second transition state in the aqueous cleavage of the Si-Si bond of Si(OH)3-SiH2PH2 (a cluster model of phosphorus-doped silicon) by water, 3 further explicit waters, in pure water, associative path; at this point: Si-Si breaks and H transfer by B3LYP-D4/C-PCM -> silicon–silicon separation along the bond to the leaving group 3.087 Å, imaginary frequency (absolute value) 124 cm-1
first intermediate in the aqueous oxidation of the Si-Si bond of SiF3-SiH2SiH3 (a cluster model of silicon) by H2O2, 3 further explicit waters, etchant at 1 mol/L, multistep oxidation; at this point: adduct by B3LYP-D4/C-PCM -> silicon–silicon separation along the bond to the leaving group 2.339 Å, interatomic distance between Si and O in the new bond 2.054 Å, new bond–leaving group bond angle 87 °
first transition state in the aqueous cleavage of the Si-Si bond of SiH2-Si on an edge of a ten-atom cage cut from silicon and capped with H, as on a (100) face (a cluster model of silicon) by HF2⁻ with NH4⁺, 3 further explicit waters, etchant at 1 mol/L, its parts already together, associative path; at this point: Si-F forms and 2 H transfers by B3LYP-D4/C-PCM -> silicon–silicon separation along the bond to the leaving group 2.429 Å, imaginary frequency (absolute value) 159 cm-1, bond-forming Si–F distance 2.120 Å, angle between the forming bond and the leaving-group bond 173 °
the first transition state in the aqueous cleavage of the Si-Si bond of SiF3-SiH2PH2 (a cluster model of phosphorus-doped silicon) by HF, 3 further explicit waters, etchant at 1 mol/L, associative path; at this point: Si-F forms, Si-O forms and H transfer by B3LYP-D4/C-PCM -> silicon–silicon separation along the bond to the leaving group 2.351 Å, imaginary frequency (absolute value) 171 cm-1
the second transition state in the aqueous cleavage of the Si-Si bond of SiF3-SiH2CH3 (a cluster model of carbon-doped silicon) by F⁻, 3 further explicit waters, etchant at 1 mol/L, associative path; at this point: Si-O forms by B3LYP-D4/C-PCM -> silicon–silicon separation along the bond to the leaving group 2.357 Å, imaginary frequency (absolute value) 69 cm-1, bond-forming Si–O distance 2.482 Å, angle between the forming bond and the leaving-group bond 83 °
the second transition state in the aqueous oxidation of the Si-Si bond of SiH2F-SiH3 (a cluster model of silicon) by peracetic acid with HF, 3 further explicit waters, etchant at 1 mol/L, its parts already together, multistep oxidation; at this point: Si-O forms, Si-Si breaks, O-O breaks and 3 H transfers by B3LYP-D4/C-PCM -> silicon–silicon separation along the bond to the leaving group 2.445 Å, imaginary frequency (absolute value) 486 cm-1
second transition state in the aqueous oxidation of the Si-Si bond of SiHF2-SiH3 (a cluster model of silicon) by H2O2 with HF, 3 further explicit waters, etchant at 1 mol/L, its parts already together, multistep oxidation; at this point: 2 Si-O bonds form, Si-Si breaks and O-O breaks by B3LYP-D4/C-PCM -> silicon–silicon separation along the bond to the leaving group 2.425 Å, imaginary frequency (absolute value) 446 cm-1, bond-forming Si–O distance 2.859 Å, angle between the forming bond and the leaving-group bond 106 °
first intermediate of the wet-etch step in which aqueous OH⁻ breaks the Si-Si bond of Si(OH)3-SiH2F (cluster model of silicon), 3 further explicit waters, etchant at 1 mol/L, associative path; at this point: adduct by B3LYP-D4/C-PCM -> silicon–silicon separation along the bond to the leaving group 2.344 Å